Simulation summary

## CH2CHCH adsorbed on Al-terminated NiAl(100)
rev-vdW-DF2 results
remark: this method missed its lab check
E_f (vs. CH4(g), H2(g)): 1.83 eV

## Co(PF3)3 on Co(0001)
r2SCAN+rVV10//rev-vdW-DF2 results
remark: the same calculation in rev-vdW-DF2 missed its lab check; a bond is so stretched that an adsorbate may be little more than its pieces; a ligand is bound by another atom than usual; its magnetic state may differ from rev-vdW-DF2's; some starts fell apart, so it may be short-lived
ΔE_f [Co(s), HF(g), PH3(g), H2(g) reference]: -8.29 eV

## CH2 adsorbed on Al-terminated Al3Ti(110) precovered with 12.1 C per nm², A = 1.4 nm²
RPBE//rev-vdW-DF2 results
remark: the same calculation in rev-vdW-DF2 missed its lab check on clean surfaces; the surface itself rearranges; the layer rearranges into a lower form than its reference; an adsorbed state may be short-lived; the search may have missed a lower arrangement of the layer; may include a further rebuilding of the surface
E_f (vs. CH4(g), H2(g)): -0.25 eV
change in adsorption energy relative to the clean surface (positive = weaker binding): -1.50 eV

## adsorbed OH on Rh(211) with preadsorbed Cl at 5.6 atoms/nm², A = 1.07 nm²
optB88-vdW//rev-vdW-DF2 results
remark: the same calculation in rev-vdW-DF2 missed its lab check on clean surfaces
E_f (vs. H2O(g), H2(g)): 0.05 eV
change in adsorption energy relative to the clean surface (positive = weaker binding): 0.67 eV

## CH3CH2O adsorbate on Ru(0001) predosed with 1.3 dmpd per square nanometre, 1.59 nm² cell, dmpd: 2,4-dimethylpentadienyl
r2SCAN+rVV10//rev-vdW-DF2 results
remark: the same calculation in rev-vdW-DF2 missed its lab check on clean surfaces
formation energy taking CH4(g), H2O(g) and H2(g) as reference states: 0.91 eV

## interstitial O atom in the vicinity of the a-HfO2/a-InGa3Zn2O8 interface, interface 1, 3.1 Å into a-HfO2, charge +2: bonded to 1 Hf + 2 O, charge -2: bonded to 4 Hf, E_F at VBM of a-InGa3Zn2O8, against gas-phase O2 molecules
HISS results
remark: one site in one model; its depth differs with its charge; not checked against measurements
formation energy of the +2 charge state: -3.58 eV

## In_Al defect near the interface between amorphous Al2O3 and the amorphous In3GaZn2O8 beneath it, 0.4 Å into the amorphous In3GaZn2O8 from interface 1, at a site bonded to 5 O, Fermi level at the VBM of amorphous In3GaZn2O8, against tetragonal In and fcc Al
r2SCAN meta-GGA results
remark: one site in one model; not checked against measurements
formation energy of the 0 charge state: 4.03 eV

## CH3CHOH* on Mo(110) at an EtCp precoverage of 2.3 nm⁻², A = 1.75 nm²
RPBE//rev-vdW-DF2 results
remark: the same calculation in rev-vdW-DF2 missed its lab check on clean surfaces
formation energy taking CH4(g), H2O(g) and H2(g) as reference states: 2.61 eV

## CH2N(CH2)CH2* on Al/Cu-terminated η2-CuAl(001), Miller indices in the b < c < a setting
r2SCAN+rVV10//rev-vdW-DF2 results
remark: the same calculation in rev-vdW-DF2 missed its lab check
formation energy taking CH4(g), NH3(g) and H2(g) as reference states: 3.14 eV

## SiHI2 adsorbed on Co/Si-terminated CoSi(100) precovered with 1.9 (EtCp) per nm², 1.56 nm² cell
RPBE//rev-vdW-DF2 results
remark: the same calculation in rev-vdW-DF2 missed its lab check on clean surfaces
formation energy taking HI(g), SiH4(g) and H2(g) as reference states: -2.02 eV

## NH2 on iridium(111) with a Me-amd precoverage of 2.5 per nm², 1.61 nm² cell, Me-amd: N,N'-dimethylacetamidinate
RPBE//rev-vdW-DF2 results
remark: the same calculation in rev-vdW-DF2 missed its lab check on clean surfaces
E_f (vs. NH3(g), H2(g)): 0.29 eV

## interstitial C near the interface of Al2O3 on 4H-SiC(0001), 4.4 Å into the amorphous Al2O3 from interface 2, the C face, (000-1), of 4H-SiC against Al2O3, bonded to 1 Al + 2 O at charge +2, bonded to 3 Al + 1 O at charge -2, Fermi level at the VBM of 4H-SiC, against graphite
HSE06 hybrid DFT results
remark: one site in one model; includes a wider rearrangement of the stack; not converged with the cell's size; not checked against measurements
formation energy of the +1 charge state: 3.31 eV

## interstitial H atom in the vicinity of the a-HfO2/a-SiO2 interface, 0.1 Å from interface 1 in a-HfO2, bonded to 1 O for q = +1 and to 1 Si for q = -1, E_F at the VBM of a-HfO2, relative to H2 molecules
r2SCAN meta-GGA results
remark: one site in one model; the H stays a proton, with its electrons on the stack's own atoms; not checked against measurements
formation energy of the 0 charge state: 2.20 eV

## Al(CH3)I adsorbed on Al-terminated D023-ZrAl3(110)
rev-vdW-DF2 results
remark: this method missed its lab check; some starts fell apart, so it may be short-lived
ΔE_f [Al(s), CH4(g), HI(g), H2(g) reference]: -1.63 eV

## H interstitial near the Si(001) interface with HfO2, 0.8 Å into the amorphous HfO2 from interface 2, the lower (001) face of Si against HfO2, bonded to 1 O at charge +1, bonded to 2 Hf at charge -1, Fermi level at the VBM of Si, against H2 molecules
HISS results
remark: one site in one model; its rebonding leaves an atom further out short of a bond; not checked against measurements
formation energy of the 0 charge state: 1.40 eV

## Si_C near the interface of SiO2 on polar 4H-SiC faces, structure model 3, 0.7 Å into the 4H-SiC from interface 1, the Si face, (0001), of 4H-SiC against SiO2, at a site bonded to 4 Si, Fermi level at the VBM of 4H-SiC, against Si and graphite
HSE06 hybrid DFT results
remark: one site in one model; not checked against measurements
formation energy of the +2 charge state: 2.56 eV
formation energy of the +1 charge state: 2.64 eV
formation energy of the 0 charge state: 2.64 eV